Simulation summary

| formula | space group | case | theory | remark | result |
|---|---|---|---|---|---|
| L12 PtCu3 | - | - | AM05 | - | average v_F 5.881 10⁵ m/s |
| Li5NbO5 | C2/c, No. 15 | neutral O vacancy defect (site 3 of 3), relative to the pure elements, supercell of 44 atoms | MACE-MPA-0 (machine-learned potential) | - | defect formation energy 5.54 eV |
| (100)-oriented BaRh2Zn2 surface | I4/mmm, No. 139 | 9.0 Å thick film | HISS | doubtful: it includes the strain energy of another functional's geometry | surface formation energy 1.12 J m-2 |
| nevskite (bismuth monoselenide) | - | vanadium on the Bi site (site 1 of 3), on 1 of 18 sublattice sites | r2SCAN+rVV10 | doubtful: the moment doesn't fit the electron count, so bands are partly filled on this k-mesh | total magnetization of the cell 2.546 μ_B; maximum atom-resolved spin moment 2.422 μ_B |
| SnZnSSe | R3m, No. 160 | isolated sheet, 3 layers thick | rSCAN | - | m_h* (harmonic average over directions) 2.019 m_0 |
| (100)-oriented Cu2MnSiS4 surface | I-42m, No. 121 | 10.6 Å thick film | HISS | - | magnetic moment 0.62 μB/atom |
| (110)-oriented MgNi2Al surface | Fm-3m, No. 225 | 10.3 Å thick film | DFT (PBEsol) | - | N(E) within ~0.2 eV of E_F 0.553 states/eV per atom |
| Nb8Pb | I4/mmm | - | AM05 | - | calculated bandgap 0.00 eV |
| (100)-oriented Y2Pt6Si surface | C2/m, No. 12 | 9.3 Å thick film | PET-MAD-S 1.6 (machine-learned potential) | - | surface formation energy 1.61 J m-2 |
| Nb2W4PtAl | Pm, No. 6 | - | BEEF-vdW | - | cell volume per atom 16.4 Å^3/atom |
| Ba2CuN2 | I4/mmm | (100) surface, 4.0 Å film | DFT (PBEsol) | - | work function φ 1.71 eV |
| Y5Rh2Pt | Fmmm, No. 69 | neutral Y self-interstitial, simulation box of 32 atoms | rev-vdW-DF2 | - | N(E) within ~0.4 eV of E_F 0.830 states/eV per atom |